DFT results

- 6R-TaS₂, carbon incorporated on the sulfur sublattice (site 3 of 4), 1 in 16: r²SCAN+D3(BJ) lattice constant a 3.353 Å, lattice constant c 36.02 Å, mean distance from the doped site to its 3 nearest neighbours 2.031 Å, change in volume per atom 1.464 %
- Sr₂MgRhO₆ in #87, neutral missing strontium atom, 30-atom cell: DFT-r2SCAN (remark: not the ground state) mean outward shift of the defect site's first shell of neighbours 0.039 Å, largest shift of a host atom 0.278 Å
- Ni8N in Fm-3m, (111) surface, 8.2 Å film: DFT-r2SCAN density of states within about 0.2 eV of the Fermi level 1.151 states/eV per atom, spin polarisation near the Fermi level -61.41 %, largest spin moment on one atom 0.983 μB
- TaIr₂ in #62, titanium incorporated on the tantalum sublattice, 1 in 8: DFT-HSE06 substitution energy -0.34 eV